DFT results

scandium(III) sulfide (010) (space group No. 15), 10.8 Å film
functional: N12
calculated band gap: 1.71 eV
observed: bulk Sc2S3 (Fddd): band gap 2.8 eV

ordered CdS0.4Se0.4Te0.2 (space group No. 8)
functional: GGA-PBEsol
remark: without LO-TO splitting
highest zone-center phonon: 273 cm-1